Within ωB97M-V/C-PCM//B3LYP-D4, Si–N bond cleavage in Si(NH2)3-NHSiH3 (a silicon nitride cluster model) by OH⁻ with N(CH3)4⁺ in aqueous solution (3 further explicit waters, etchant at 1 mol/L, its parts already together, associative path) (remark: this method missed its lab check) is found to have a ΔG of adduct intermediate IM4 with respect to the separate reactants at 25 °C of 70.6 kJ mol⁻¹, a G_rel of the 5th TS (Si-N bond scission, T = 25 °C, referenced to separated reactants) of 78.6 kJ mol⁻¹ and a ΔG(separated reactants → product complex) at 25 °C of -22.8 kJ mol⁻¹.
Within LC-ωPBE-D3(BJ)/SMD//B3LYP-D4, the reaction of the SiGe oxide model cluster Ge(OH)2F-OSiH3 with HF and H3O⁺ in water that breaks the Ge–O bond (3 further explicit waters, etchant at 1 mol/L, its parts already together, associative path) (remark: this method missed its lab check) is found to have a ΔG of adduct intermediate IM4 with respect to the separate reactants at 25 °C of 18.0 kJ mol⁻¹, a relative Gibbs energy of intermediate 5 (adduct, 25 °C, separated reactants = 0) of 26.0 kJ mol⁻¹, a Gibbs energy ΔG of transition state 6 (germanium–oxygen bond cleavage) at 25 °C referenced to the reactants at infinite separation of 43.0 kJ mol⁻¹ and a ΔG(separated reactants → product complex) at 25 °C of 22.7 kJ mol⁻¹.
Si–N bond cleavage in SiH(NH2)2-NHSiH3 (H-rich nitride or polysilazane model cluster) via acidic hydrolysis with aqueous H3O⁺ (3 further explicit waters, etchant at 1 mol/L, associative path) was studied in PBE0-D3(BJ)/SMD//B3LYP-D4 (remark: this method missed its lab check), where its ΔG of adduct intermediate IM4 with respect to the separate reactants at 25 °C equals -35.5 kJ mol⁻¹, its free energy of TS5 (3 H transfers) relative to isolated reactants at 25 °C equals -18.8 kJ mol⁻¹, its relative Gibbs energy of intermediate 5 (adduct, 25 °C, separated reactants = 0) equals -82.9 kJ mol⁻¹, its Gibbs energy ΔG of transition state 6 (silicon–nitrogen bond cleavage) at 25 °C referenced to the reactants at infinite separation equals -65.3 kJ mol⁻¹ and its ΔG(separated reactants → product complex) at 25 °C equals -108.4 kJ mol⁻¹.
Within PBE0-D3(BJ)/SMD//B3LYP-D4, the H2SO4-induced splitting of the Si–N bond in a water-solvated silicon nitride cluster (Si(NH2)2F-NHSiH3) (3 further explicit waters, etchant at 1 mol/L, its parts already together, associative path) (remark: this method missed its lab check) is found to have a ΔG of adduct intermediate IM4 with respect to the separate reactants at 25 °C of -66.4 kJ mol⁻¹, a relative Gibbs energy of intermediate 5 (adduct, 25 °C, separated reactants = 0) of -79.9 kJ mol⁻¹, a Gibbs energy of the sixth transition state relative to the separated reactants (3 H transfers, 25 °C) of -61.0 kJ/mol, a Gibbs free energy of intermediate 6 (adduct) relative to the separated reactants at 25 °C of -113.6 kJ mol⁻¹, a Gibbs energy of the seventh transition state relative to the separated reactants (Si-N breaks, 25 °C) of -76.1 kJ/mol and a ΔG(separated reactants → product complex) at 25 °C of -100.4 kJ mol⁻¹.
Within r²SCAN-D4/SMD//B3LYP-D4, the aqueous cleavage of the Si-N bond of Si(NHSiH3)(NH2)2-NHSiH3 (a cluster model of silicon nitride) by acid hydrolysis with H3O⁺ (3 further explicit waters, etchant at 1 mol/L, associative path) (remark: this method missed its lab check) is found to have a ΔG of adduct intermediate IM4 with respect to the separate reactants at 25 °C of -40.5 kJ mol⁻¹, a G_rel of the 5th TS (Si-N bond scission, T = 25 °C, referenced to separated reactants) of -29.9 kJ mol⁻¹ and a ΔG(separated reactants → product complex) at 25 °C of -103.3 kJ mol⁻¹.
Within ωB97M-V/SMD//B3LYP-D4, the aqueous cleavage of the Si-O bond of Si(OSiH3)F2-OSiH3 (a cluster model of SiO2) by water (helped by NH4⁺) (3 further explicit waters, etchant at 1 mol/L, associative path) (remark: this method missed its lab check) is found to have a ΔG of adduct intermediate IM4 with respect to the separate reactants at 25 °C of 52.6 kJ mol⁻¹, a ΔG‡ of TS4 (Si–O bond scission) measured from the separated reactants at 25 °C of 55.0 kJ mol⁻¹ and a ΔG(separated reactants → product complex) at 25 °C of 37.8 kJ mol⁻¹.
the Si–N bond-breaking reaction of Si(NH2)2(OH)-NHSiH3 (a cluster representing silicon nitride) with HF and HCl in water (3 further explicit waters, etchant at 1 mol/L, its parts already together, associative path) was studied in PBE0-D3(BJ)/SMD//B3LYP-D4 (remark: this method missed its lab check), where its ΔG of adduct intermediate IM4 with respect to the separate reactants at 25 °C equals -121.6 kJ mol⁻¹, its G_rel of the 5th TS (Si-N bond scission, T = 25 °C, referenced to separated reactants) equals -94.8 kJ mol⁻¹ and its ΔG(separated reactants → product complex) at 25 °C equals -135.4 kJ mol⁻¹.
Within r²SCAN-D4/SMD//B3LYP-D4, the aqueous cleavage of the Si-N bond of Si(SiH3)(NH2)2-NHSiH3 (a cluster model of silicon-rich nitride) by HF with H3O⁺ (3 further explicit waters, etchant at 1 mol/L, its parts already together, associative path) (remark: this method missed its lab check) is found to have a ΔG of adduct intermediate IM4 with respect to the separate reactants at 25 °C of -113.7 kJ mol⁻¹, a G_rel of the 5th TS (Si-N bond scission, T = 25 °C, referenced to separated reactants) of -99.9 kJ mol⁻¹ and a ΔG(separated reactants → product complex) at 25 °C of -130.7 kJ mol⁻¹.